Compound & Symmetry & Theory & Remark & Magnetic moment [μB/atom] \\
\hline
Pr$_{2}$Ru$_{3}$Rh$_{3}$B$_{4}$ & P6/mmm, hexagonal & r2SCAN+rVV10 & 4f moments left out & 0.00 \\
LiCu$_{2}$VS$_{4}$ & P$\bar{4}$2m, tetragonal & r2SCAN+rVV10 & - & 0.00 \\
TlLaCd$_{2}$Se$_{4}$ & P$\bar{3}$m1, trigonal & r2SCAN+rVV10 & - & 0.00 \\
LuCu$_{4}$Se$_{2}$I$_{3}$ & P3m1, trigonal & HSE & - & 0.00 \\
CoTe2 & R-3m & r2SCAN+rVV10 & - & 0.00 \\
Tl$_{4}$BaV$_{2}$O$_{8}$ & I4$_{1}$/a, tetragonal & r2SCAN+rVV10 & - & 0.00 \\
Cs2TlHgBr2Cl4 & I4/mmm & r2SCAN+rVV10 & - & 0.00 \\
PbS & P4/m, tetragonal & r²SCAN & - & 0.00 \\
NaAuTe & P2$_{1}$/m, monoclinic & r²SCAN & - & 0.00 \\
Ta$_{4}$NiBeH & I222, orthorhombic & r²SCAN & - & 0.00 \\
Ni$_{4}$BeB$_{4}$ & P$\bar{4}$m2, tetragonal & r²SCAN & the magnetic order is undecided & 0.02 \\
orthorhombic C$_{2}$CaN$_{2}$O$_{2}$ & Immm & rev-vdW-DF2 & - & 0.00 \\